Computed values

cleavage of the Sn-O bond of a Sn(OH)3-OGa(OH)2(H2O) model cluster (oxide of In, Ga, Zn or Sn, e.g. IGZO, ITO) by H3PO4 in water, 3 further explicit waters, etchant at 1 mol/L, a path on which the metal first binds the new group
functional: PBE0-D3(BJ)/SMD//B3LYP-D4
remark: this method missed its lab check; the change with temperature is unreliable; a lower path may exist; the metal has fewer neighbors than in many solids, so may react far more easily than its film; the metal may hold too few waters; ωB97M-V's barriers on metals are below measured ones; forms with a further bridge, which can be much lower, were left out
log10(k_Eyring/s⁻¹) per bond at 80 °C with 1 mol/L etchant: 3.5
log10(k_Eyring/s⁻¹) per bond at 160 °C with 1 mol/L etchant: 5.1

MoO2(acac)2 adsorbed on Mo(321) precovered with 9.0 NH per nm², 1.67 nm² cell, acac: acetylacetonate
functional: r2SCAN+rVV10//rev-vdW-DF2
remark: the same calculation in rev-vdW-DF2 missed its lab check on clean surfaces; the layer rearranges into a higher form than its reference, and a lower one may exist; an adsorbed state may be short-lived; the search may have missed a lower arrangement of the layer; it binds differently on the clean surface
change in E_ads with respect to the pristine surface (positive = less strongly bound): 3.60 eV

alpha-alumina in R-3c, Hf-for-Al substitution neighboring a Hf-for-Al substitution, charge 0, spin 1, about Ci symmetry, nucleus: O with 3 Al at 1.83 to 1.98 Å and 1 Hf at 2.08 Å, 2.08 Å from the atom with the most spin, mean of 2 alike
functional: DD-PBE0 on HSE06 geometries
remark: the ground state is unsure
a_iso(¹⁷O): -3.56 MHz
electron–nuclear dipolar coupling constant T for ¹⁷O (A∥ = A_iso + 2T): -1.04 MHz
net spin within the atom's Voronoi cell: 0.039 electrons

[Bi(C4H3O6)(H2O)3]⁰(aq), roughly octahedral, singlet, ligand bound by 1 alcohol O and 2 carboxyl O, protonated at alcohol O; ligand, in any protonation state: L-tartrate
functional: ωB97M-V/SMD//B3LYP-D4 with no outer waters
Bi–O Wiberg bond order to the ligand's alcohol group: 0.58
smallest Wiberg index between bismuth and a coordinated carboxyl oxygen: 0.38
highest Wiberg bond index for coordination of the ligand's carboxyl oxygen to bismuth: 0.41
minimum Bi–water Wiberg bond order: 0.14
greatest Bi–O_w Wiberg index among the water ligands: 0.20

adsorbate-free AlN(10-10), ordered monolayer of the phosphonic acid C6H2F5O3P (R-PO(OH)2 → RPO3H* + H*, R = pentafluorophenyl, H* on a surface anion), 4.32 molecules per nm², 2 per cell
functional: r2SCAN+rVV10 on rev-vdW-DF2 geometries
remark: not checked against measurements; protons moved, so the layer isn't quite the equation's product; the molecules pull a cation off the surface, and may etch it
ΔE_rxn per molecule (vs uncoated surface + gas, negative if favourable): -6.36 eV

monoclinic zirconia in P21/c, Ge-for-Zr substitution neighboring a Nb-for-Zr substitution, charge -2, spin 1/2, about C1 symmetry, nucleus: Zr with 7 O at 2.05 to 2.28 Å, 3.42 Å from the atom with the most spin
functional: DD-PBE0 on HSE06 geometries
remark: hardly checked against measurements for such a metal; the isotropic part lacks core polarization
⁹¹Zr dipolar hyperfine term T (A∥ = a_iso + 2T): -0.53 MHz

amorphous SiO2 surface with 4.1 OH groups per nm², band of the rock of CH3 bonded to C (mixed with the C-C stretch of CH2 bonded to C and Si; wag of CH2 bonded to C and Si; the lower in wavenumber of 2 such; one mode per cell) at the reacting site before the step O-H* + O-Si(nPr)Cl2* → (O)2Si(nPr)Cl* + HCl (earlier: Si(nPr)Cl3 binds at O-H and loses Cl as HCl), 1.5 nm² cell
functional: r2SCAN+rVV10
remark: such values missed their lab check in r2SCAN+rVV10; one small patch, and a learned potential made the glass
harmonic vibrational wavenumber ν̃: 1074 cm⁻¹

one gallium atom incorporated substitutionally on the silicon sublattice of tetragonal MoSi2 at 2.3 Å below the Mo/Si-terminated (110) surface
functional: BEEF-vdW on rescaled rev-vdW-DF2 geometries
remark: the same calculation in rev-vdW-DF2 missed its lab check on pure metals
substitution energy E_sub with GaH3 gas minus 3/2 H2 as the Ga reservoir and solid Si as the Si reservoir: -0.56 eV
segregation energy relative to the equivalent site 4.5 Å below the surface (negative if this site is favored): 0.09 eV

an SnS-type monolayer of SiGeSe2 (Si and Se above, Ge and Se below), uniform polarization reversal at fixed lattice, s is the path length over all atoms
functional: r2SCAN+rVV10
remark: not checked against measurements; the gap closes away from the polar form, so it's sensitive to the k-mesh
E(s = 0.23 Å) − E_initial: 78.2 meV per 4-atom cell
E(s = 0.55 Å) − E_initial: 490.9 meV per 4-atom cell
E(s = 0.85 Å) − E_initial: 434.1 meV per 4-atom cell
E(s = 1.13 Å) − E_initial: 319.0 meV per 4-atom cell
E(s = 1.39 Å) − E_initial: 450.1 meV per 4-atom cell
E(s = 1.74 Å) − E_initial: 686.6 meV per 4-atom cell

clean cubic TaN(100) in a distorted geometry, C atom (in CH3O; bonded to 3 H and O) of reacted SiMe3(OMe) (split into C3H9Si (on N) and CH3O (on Ta)), coverage 0.65 per nm²
functional: RPBE ΔSCF on r2SCAN+rVV10 geometries
remark: not checked against measurements; the thin slab distorts; the surface is metastable, as it has a lower form; the slab is probably too thin, so it may be 0.4 eV off; other products may be lower
core-level C 1s binding-energy shift (relative to C bonded to 3 H and O in gaseous SiMe3(OMe), after adding the adsorbate-free surface's work function): -2.18 eV

dissociation SiH3Cl* → SiH3* + Cl* on the mixed Ru/Si-terminated RuSi(110) surface (CsCl structure) precovered with 6.2 CO per nm², 0.97 nm² cell
functional: rev-vdW-DF2
remark: this method missed its lab check on clean surfaces' barriers; the surface itself rearranges
E_TS − E(separately adsorbed products): 0.75 eV

Ta2N in P-3m1, free-standing 0.71 nm thick (10-10) film, 8 atomic layers, both faces Ta-terminated and cut 0.89 Å above the next Ta layer, 300 K, current along [1-210]
functional: PBEsol + non-self-consistent spin-orbit coupling on rescaled r2SCAN geometries
remark: not checked against measurements; functionals differ widely on its moments
G_ball/W: 6.58 G₀/nm
area-normalized ballistic conductance: 0.721 ×10¹⁵ S/m²
per-area ballistic conductance ratio (G/A)/(G/A)_bulk: 1.10
σ/σ_bulk in the constant relaxation time approximation with τ = τ_bulk: 0.580